DFT results

CrO2Pt (C2/m, No. 12), +3.6% uniaxial strain along [001] / GGA-PBEsol / density of states within about 0.4 eV of the Fermi energy: 0.244 states/eV per atom / highest spin moment of any atom: 2.519 μB / strain energy per atom: 16.40 meV per atom / uniaxial tensile stress (negative in compression): 14.23 GPa
Al3As2Sb (Imm2, No. 44) / r²SCAN / theoretical Eg^dir: 1.396 eV
GeO6Si2 (C222, No. 21) / optB88-vdW / theoretical energy band gap: 4.46 eV
ThCr2Si2-type As2LaPd2 / revPBE / mean atomic volume: 20.6 A^3/atom
Ga2Ge2Te5 (P-3m1, No. 164) / LDA / mean atomic volume: 25.9 A^3/atom
ordered AsSbSe0.5Te2.5 (Pm, No. 6), +1% biaxial strain in the (001) plane, other dimensions held / LDA (remark: doubtful: the k-points may have missed a band edge, or a crossing of bands) / theoretical Eg^dir: 0.278 eV
CoCu2 (Fm-3m) / PET-OMat-S (machine-learned potential) / longitudinal sound velocity vl (polycrystalline): 4.052 km s⁻¹ / polycrystalline transverse sound velocity: 1.216 km s⁻¹ / θD^el: 171.8 K
Ni2CrVO6 (P21/m) / PBE+U / cell length a: 5.061 Å / cell length b: 7.404 Å / length of lattice vector c: 5.238 Å / conventional unit-cell parameter β: 90.70 deg
ordered In0.5Al0.5P0.5Sb0.5 (Pmm2, No. 25), +0.75% biaxial strain in the (010) plane / r²SCAN / largest In–ligand distance in the first coordination shell: 2.780 Å / ε⊥ (normal to the (010) plane): -0.464 %
wolfram (W) / GGA-PBE / bulk modulus: 305 GPa; vs experimental value: bulk modulus 310 GPa (bcc)
BaHfO6PbZr (Pmmm, No. 47), -1.5% biaxial strain in the (001) plane / PET-OMat-S (machine-learned potential) / strain energy per atom: 6.405 meV per atom / mean biaxial stress (tension positive): -4.746 GPa
Ga3N6Sc2Y (P3m1, No. 156), at 9 GPa / GGA-PBEsol / volume change: -3.941 %
germanium (Ge) (P63/mmc, No. 194) / AM05 (remark: doubtful) / mean magnitude of the group velocity on the Fermi surface: 12.62 10⁵ m/s
Al2NiRh (P4/mmm, No. 123) / MACE-MPA-0 (machine-learned potential) (remark: without LO-TO splitting) / highest optical phonon frequency at Γ: 367 cm⁻¹
CHfN2Nb2 (P3m1, No. 156) / LDA (remark: doubtful: it includes the strain energy of another functional's geometry) / formation enthalpy: -1.36 eV per atom
Ge11Si (Cm), +0.5% biaxial strain in the (010) plane / GFN1-xTB (tight binding) / mean atomic volume: 24.4 A^3/atom
Fe5NiO8 (R-3m, No. 166), +0.75% biaxial strain in the (10-10) plane / GGA-PBE (remark: not the ground state; doubtful: the run may have ended in a false, metastable or unconverged electronic or spin state) / density ρ: 5.547 g/cm³ / mean distance to the closest neighbouring atom: 1.941 Å / minimum first-shell distance around Fe: 1.921 Å / largest Fe–ligand distance in the first coordination shell: 1.982 Å / ε⊥ (normal to the (10-10) plane): -0.377 %
ordered W0.5Mo0.5S2, isolated sheet, +0.75% uniaxial strain in its plane, at right angles to a shortest lattice vector / HSE06 / theoretical Eg^dir: 2.174 eV
Mo3ReS5Se3 (P3m1, No. 156), +0.8% biaxial strain in the (0001) plane / GGA-PBE / density of states within about 0.4 eV of the Fermi energy: 0.241 states/eV per atom / degree of spin polarisation around EF: 17.28 % / highest spin moment of any atom: 0.378 μB
Sn4PbGe3 (Pm) / MACE-MPA-0 (machine-learned potential) / bulk modulus: 36 GPa
ordered Sn0.25Si0.75O2 (C2/m, No. 12), +2% uniaxial strain along [010] / LDA (remark: doubtful: it includes the strain energy of another functional's geometry) / strain energy per atom: 8.806 meV per atom
TlAlH4 (I-4m2) / vdW-DF2 / theoretical Eg^dir: 3.773 eV
BiSbTe (P3m1, No. 156), +4.5% uniaxial strain along [1-100], other dimensions held / GGA-PBEsol / mean distance to the closest neighbouring atom: 3.049 Å / minimum first-shell distance around Sb: 3.006 Å / largest Sb–ligand distance in the first coordination shell: 3.228 Å
AgGaSSe, isolated sheet / HSE06 (remark: doubtful: this k-mesh is coarse for a metal) / E_vac − EF: 5.59 eV
BaO6PbZr2 (Pmm2, No. 25), +1% uniaxial strain along [001], other dimensions held / PET-OMat-S (machine-learned potential) / strain energy per atom: 0.954 meV per atom / uniaxial tensile stress (negative in compression): 1.979 GPa
In2AlN2As (Imm2), on the lattice of In2GaN2As / SCAN / theoretical energy band gap: 0.00 eV
CdHgBr2I2 (P-4m2), -3% biaxial strain in the (001) plane / PBE+D3(BJ) (remark: doubtful) / average ε∞: 5.004
WFe (Cmmm), -2.4% biaxial strain in the (001) plane / EAM (force field) / mean atomic volume: 13.4 A^3/atom
LaLiO6Ti2 (P4/mmm, No. 123) / LDA (remark: doubtful: it includes the strain energy of another functional's geometry) / formation enthalpy: -3.34 eV per atom
LaLiSb2 (P4/nmm, No. 129), -2.25% biaxial strain in the (001) plane, other dimensions held / PET-MAD-S 1.6 (machine-learned potential) / strain energy per atom: 11.61 meV per atom / mean biaxial stress (tension positive): -3.253 GPa
Mo2W (Fmmm, No. 69), -1% uniaxial strain along [001] / PET-OMat-S (machine-learned potential) / strain energy per atom: 1.516 meV per atom / uniaxial tensile stress (negative in compression): -3.066 GPa
In4Se (P-421c) / GGA-PBEsol / density of states within about 0.2 eV of the Fermi energy: 0.498 states/eV per atom